Crystal, Symmetry, Case, Method, Work function [eV]
(302)-oriented Zn2CuSr3Si3 surface, "Cmcm, no. 63", -, DFT-LDA, 3.69
(010)-oriented Sc2SiTe surface, "Cmcm, no. 63", -, DFT (r2SCAN), 3.81
Nb6Si2O11, R-3m, (0001) surface, DFT (r2SCAN), 5.69
Cs2AuH2, Cmce, (310) surface, r2SCAN+rVV10, 1.84
(114)-oriented Be6Ni5 surface, "Immm, no. 71", no spin, DFT (r2SCAN), 4.67
(110)-oriented Zr2HfGe surface, "P42/n, no. 86", -, DFT (r2SCAN), 3.46
LaNiIrAs2, P4/nmm, "(101) surface, no spin", DFT (r2SCAN), 4.41
(310)-oriented A15 IrNb3 surface, -, -, DFT (r2SCAN), 4.06